| crystal | space group | system | functional | remark | E_f [eV] |
|---|---|---|---|---|---|
| monoclinic Ba2LaNbO6 | C2/m | La(Ba)⁰, 30-atom cell, from the pure elements | WC | doubtful: it includes the strain energy of another functional's geometry | 0.52 |
| GaSb3Se2Te4 | - | V(Te)⁰ (site 1 of 4) in a sheet, 20-atom cell, from the pure elements | GGA-PBE | - | 0.75 |
| monoclinic ordered Hg0.5Zn0.5S | Cm | Hg(Zn)⁰ (site 1 of 3), 36-atom cell, from the pure elements | SevenNet-0 (machine-learned potential) | - | 1.36 |
| ScAgSn | P31m | neutral Sn vacancy (next to 6 Ag and 3 Sc), 27-atom cell, from the pure elements | GGA-PBEsol | - | 1.87 |
| hexagonal AgAsSr | P6_3/mmc | H(i)⁰, 24-atom cell, from the pure elements | r2SCAN+rVV10 | doubtful: it includes the strain energy of another functional's geometry | 0.76 |
| tetragonal ordered W0.5Mo0.5O3 | P4mm | V(W)⁰, 32-atom cell, from the pure elements | r²SCAN | doubtful: it includes the strain energy of another functional's geometry | 17.79 |
| rhombohedral C2SiW | R3m | V(Si)⁰, 28-atom cell, from the pure elements | GGA-PBEsol | - | 3.98 |
| monoclinic Al6NbTi | C2/m | V(Al)⁰ (next to 8 Al, 3 Nb and 1 Ti), 24-atom cell, from the pure elements | GGA-PBE | doubtful: it includes the strain energy of another functional's geometry | 2.72 |
| trigonal selenium (Se) | P3_121 | O(i)⁰, 27-atom cell, from the pure elements | GGA-PBEsol | - | -0.05 |
| Sn3Ge5 | R3m | neutral F interstitial, 32-atom cell, Ge-rich | r²SCAN | doubtful: it includes the strain energy of another functional's geometry | -2.20 |
| monoclinic ordered TiTa0.5Nb0.5C2 | P2/m | V(Nb)⁰, 32-atom cell, from the pure elements | AM05 | doubtful: it includes the strain energy of another functional's geometry | 6.77 |
| sulphohalite (ClFNa6O8S2) | - | V(S)⁰, 36-atom cell, from the pure elements | PBE+D3 | doubtful: it includes the strain energy of another functional's geometry | 12.82 |
| Mg2CdZnS4 | R3m | neutral S vacancy (next to 3 Mg and 1 Zn), 32-atom cell, from the pure elements | r²SCAN | - | 4.45 |
| α-manganese telluride | P6_3/mmc | Te(i)⁰, 36-atom cell, Mn-rich | PET-OMat-S (machine-learned potential) | doubtful: it relaxed to a cell whose proportions differ from the given one's by over 8% | 3.54 |
| monoclinic ordered Hf0.5Zr0.25Ti0.25N | P2/m | V(Hf)⁰ (site 2 of 2), 32-atom cell, from the pure elements | SevenNet-0 (machine-learned potential) | - | 2.70 |
| trigonal ordered In0.5Ga0.5As0.5Sb0.5 | P3m1 | Sb(Ga)⁰, 36-atom cell, from the pure elements | PET-OMat-S (machine-learned potential) | - | 1.45 |